Within r2SCAN0, AlYO3 [No. 62] (+1% biaxial strain in the (001) plane) is found to have a calculated band gap of 8.67 eV. TiZrS4 [No. 10] (-1.5% biaxial strain in the (100) plane) was studied in HSE06+D3, where its lattice constant a equals 5.933 Å, its lattice constant b equals 3.477 Å, its lattice constant c equals 6.024 Å, its density equals 3.572 g/cm³, its mean distance to the nearest neighbour equals 2.436 Å and its shortest distance from Ti to its first shell of neighbours equals 2.416 Å. MgAg2GeSe4 [C2] was studied in PBEsol+D3, where its calculated band gap equals 0.44 eV. Within PET-OMat-S+D3(BJ) (machine-learned potential), Rb2SeCl4Br2 [No. 139] (remark: without LO-TO splitting) is found to have a highest zone-center phonon frequency of 263 cm⁻¹. AgScCa2S4 [No. 10] (-1.2% uniaxial strain along [100]) was studied in HSE06, where its calculated band gap equals 1.67 eV. Within r2SCAN, Hg3Mg3Se2Te4 [No. 156] is found to have a hole mass (harmonic mean over directions) of 0.139 m_e, a shear modulus (Hill average) of 14.30 GPa, a Young's modulus (Hill average) of 38.47 GPa, an elastic constant C11 of 62.78 GPa and an elastic constant C12 of 34.83 GPa. Within r2SCAN, ScLaOSe2 [No. 129] is found to have an onset of strong absorption (10 per μm) of 2.426 eV, a reflectance at 589 nm of 28.02 %, a refractive index at 589 nm of 3.239, a refractive index at 193 nm of 2.082 and an extinction coefficient at 193 nm of 1.533. Ru3ZrN4 [No. 65] (at 6 GPa) was studied in PBEsol, where its density of states within about 0.2 eV of the Fermi level equals 0.893 states/eV per atom.